First-principles data

With MACE-MPA-0 (machine-learned potential), we obtain for In3AlGaN2As3 in Cm a G_VRH of 27.19 GPa, an E_VRH of 72.45 GPa, a highest phonon frequency at q = 0 for the cell used in the calculation of 608.4 1/cm and a mixing enthalpy with respect to Cm In3Al2N2As3 and Cm In3Ga2N2As3 of -13.11 meV atom⁻¹.

Calculations on AlGa5N6 in P31m with PBEsol yield a G_VRH of 108.8 GPa, an E_VRH of 274.3 GPa, a mixing enthalpy with respect to P63mc AlN and P63mc GaN of 1.960 meV atom⁻¹, a Voigt-Reuss-Hill Poisson ratio ν_VRH of 0.261, a Vickers hardness predicted by an empirical model of 16.43 GPa and a longitudinal sound velocity v_l (polycrystalline) of 7.699 km/s.

Calculations on In3Ga2AsSb4 in R3m with PBE yield a G_VRH of 19.69 GPa, an E_VRH of 50.95 GPa, a single-crystal elastic constant C11 of 68.12 GPa, a single-crystal elastic constant C12 of 32.54 GPa, a single-crystal elastic constant C13 of 21.91 GPa and a single-crystal elastic constant C33 of 81.96 GPa.

With PET-OMat-S (machine-learned potential), we obtain for In2Al2P3As in Pmm2 a G_VRH of 36.18 GPa and an E_VRH of 91.98 GPa.

Calculations on InGaSTe in Pmn21 with PET-OMAD-S (machine-learned potential) yield a G_VRH of 18.46 GPa, an E_VRH of 45.63 GPa, a Voigt-Reuss-Hill Poisson ratio ν_VRH of 0.236, a longitudinal sound velocity v_l (polycrystalline) of 3.074 km/s, a polycrystalline shear wave velocity of 1.807 km/s and a Debye temperature from elastic constants of 203.2 K.

Calculations on SnGeSSe in R3m with PET-OMat-S (machine-learned potential) yield a G_VRH of 20.85 GPa, an E_VRH of 51.91 GPa, a single-crystal elastic constant C11 of 75.69 GPa, a single-crystal elastic constant C12 of 21.53 GPa, a single-crystal elastic constant C13 of 23.80 GPa and a single-crystal elastic constant C33 of 35.55 GPa.

With PET-OMat-S (machine-learned potential), we obtain for FeNi3O4 in Pm-3m (remark: not the ground state) a G_VRH of 74.95 GPa, an E_VRH of 198.2 GPa, a highest phonon frequency at q = 0 for the cell used in the calculation of 464.9 1/cm, a mixing enthalpy with respect to Fm-3m FeO and Fm-3m NiO of 24.69 meV atom⁻¹, a Voigt-Reuss-Hill Poisson ratio ν_VRH of 0.322 and a longitudinal sound velocity v_l (polycrystalline) of 6.729 km/s.

Calculations on In3GaAl2As6 in Pm with PET-OMat-S (machine-learned potential) yield a G_VRH of 30.29 GPa, an E_VRH of 76.81 GPa, a highest phonon frequency at q = 0 for the cell used in the calculation of 333.3 1/cm, a mixing enthalpy with respect to Pm In2AlAs3 and Pm Ga2AlAs3 of 11.31 meV atom⁻¹, a Voigt-Reuss-Hill Poisson ratio ν_VRH of 0.268 and a Vickers hardness predicted by an empirical model of 4.574 GPa.

Calculations on Sc4InAl2N7 in Cm with PET-OMAD-S (machine-learned potential) yield a G_VRH of 134.7 GPa and an E_VRH of 331.6 GPa.

With Stillinger-Weber (force field), we obtain for Cd3HgZnTe5 in R3m a G_VRH of 18.78 GPa, an E_VRH of 49.47 GPa, a single-crystal elastic constant C11 of 74.85 GPa, a single-crystal elastic constant C12 of 33.32 GPa, a single-crystal elastic constant C13 of 29.54 GPa and a single-crystal elastic constant C33 of 71.75 GPa.

Calculations on Cd4Se3S in Pm-3m with PBE yield a G_VRH of 29.27 GPa, an E_VRH of 76.15 GPa, a mixing enthalpy with respect to Fm-3m CdS and Fm-3m CdSe of 11.18 meV atom⁻¹, a Voigt-Reuss-Hill Poisson ratio ν_VRH of 0.301, a longitudinal sound velocity v_l (polycrystalline) of 3.979 km/s and a polycrystalline shear wave velocity of 2.123 km/s.

With MACE-MPA-0 (machine-learned potential), we obtain for SnPb3Si4C5Ge3 in Pm a G_VRH of 27.04 GPa, an E_VRH of 72.16 GPa, a highest phonon frequency at q = 0 for the cell used in the calculation of 615.4 1/cm, a mixing enthalpy with respect to Pm Sn4Si4C5Ge3 and Pm Pb4Si4C5Ge3 of -14.88 meV atom⁻¹, a Voigt-Reuss-Hill Poisson ratio ν_VRH of 0.334 and a longitudinal sound velocity v_l (polycrystalline) of 4.083 km/s.

With PET-MAD-S 1.6 (machine-learned potential), we obtain for Na2AgSb in Cmcm a G_VRH of 15.34 GPa, an E_VRH of 38.02 GPa, a Voigt-Reuss-Hill Poisson ratio ν_VRH of 0.239, a longitudinal sound velocity v_l (polycrystalline) of 3.196 km/s, a polycrystalline shear wave velocity of 1.872 km/s and a Debye temperature from elastic constants of 208.3 K.

With SevenNet-0 (machine-learned potential), we obtain for MgZnHfSnO6 in R3 a G_VRH of 73.26 GPa, an E_VRH of 190.8 GPa, a single-crystal elastic constant C11 of 273.3 GPa, a single-crystal elastic constant C12 of 124.3 GPa, a single-crystal elastic constant C13 of 106.8 GPa and a single-crystal elastic constant C33 of 231.0 GPa.

Calculations on CoAl3 in R-3m with EAM (force field) yield a G_VRH of 34.48 GPa, an E_VRH of 90.30 GPa, a single-crystal elastic constant C11 of 127.3 GPa, a single-crystal elastic constant C12 of 55.18 GPa, a single-crystal elastic constant C13 of 43.38 GPa and a single-crystal elastic constant C33 of 176.5 GPa.

Calculations on IrPtCu2Al8 in P422 with PET-MAD-S 1.6 (machine-learned potential) yield a G_VRH of 29.54 GPa, an E_VRH of 82.11 GPa, a highest phonon frequency at q = 0 for the cell used in the calculation of 342.1 1/cm and a mixing enthalpy with respect to I422 PtCuAl4 and I422 IrCuAl4 of 0.244 meV atom⁻¹.